DFT results

| compound | space group | case | method | remark | formation energy [eV per atom] | experiment |
|---|---|---|---|---|---|---|
| Li2BiSbS4 | Pmma | superlattice period 2 + 2 | vdW-DF-C09 | - | -0.86 | - |
| palladium(II) bromide (PdBr2) | C2/c | - | GGA-PBE | doubtful: it includes the strain energy of another functional's geometry | -0.39 | PdBr2 (P21/c): formation enthalpy = -104.2 kJ/mol (298 K) |
| HfSnCl8 | P-1 | superlattice period 2 + 2 | r²SCAN | doubtful: it includes the strain energy of another functional's geometry | -1.60 | - |
| scandium aluminate (ScAlO3) | Pm-3m | - | SevenNet-l3i5 (machine-learned potential) | - | -2.83 | - |
| SiGeTeS3 | P2 | 2 + 2 superlattice | GGA-PBE | - | -0.34 | - |
| ordered In0.75Ga0.25Se0.5S0.5 | P3m1 | - | PBE+D3(BJ) | - | -0.56 | - |
| ordered MnNiSe0.5S0.5Te | P3m1 | superlattice period 2 + 2 | revTPSS | doubtful: it includes the strain energy of another functional's geometry | -0.23 | - |
| Al3Ga3As2Sb4 | Pc | 2 + 2 superlattice | GGA-PBE | - | -0.20 | - |
| Ag2Cu2NiPdSn2 | Pm | 1 + 1 superlattice | GGA-PBE | doubtful: it includes the strain energy of another functional's geometry | -0.03 | - |
| BiAsSe2Te | - | sheet | PET-OMat-S+D3(BJ) (machine-learned potential) | - | -0.16 | - |
| Al4PAs2Sb | Amm2 | - | PET-OMAD-S+D3(BJ) (machine-learned potential) | - | -0.28 | - |
| SrSeS | Cmme | superlattice period 2 + 2 | GGA-PBEsol | - | -1.29 | - |
| Ta2Ti2Si3Ge | Pmmm | 1 + 1 superlattice | MS2 | doubtful: it includes the strain energy of another functional's geometry | -0.31 | - |
| MgVAs2 | P63/mmc | - | r²SCAN | doubtful: it includes the strain energy of another functional's geometry | -0.48 | - |
| Ba3SrBiSb | Imm2 | superlattice period 1 + 1 | r²SCAN | doubtful: it includes the strain energy of another functional's geometry | -1.01 | - |
| Bi4O4TeS | P4/mmm | superlattice period 1 + 1 | GGA-PBE | - | -0.92 | - |
| Be2Fe2CoNiSi2 | P-4m2 | superlattice period 2 + 2 | SevenNet-0 (machine-learned potential) | - | -0.50 | - |
| ZrTiTa2W2 | Pmma | 1 + 1 superlattice | GGA-PBE | doubtful: it includes the strain energy of another functional's geometry | 0.16 | - |
| ordered Mo0.5W0.5Ru2Co | P-6m2 | superlattice period 2 + 2 | GGA-PBE | - | 0.14 | - |
| Ni2SeS | P-3m1 | 4 + 4 superlattice | GGA-PBE | - | -0.24 | - |
| ordered MoS0.75SeTe0.25 | P3m1 | - | PBE+D3(BJ) | - | -0.73 | - |
| WSSe | - | sheet | vdW-DF-cx | doubtful: it includes the strain energy of another functional's geometry | -0.69 | - |
| SnMoNi6 | P21/m | superlattice period 2 + 2 | GGA-PBE | doubtful: it includes the strain energy of another functional's geometry | -0.11 | - |
| InGaPSb | Pmm2 | - | SCAN | doubtful: it includes the strain energy of another functional's geometry | -0.20 | - |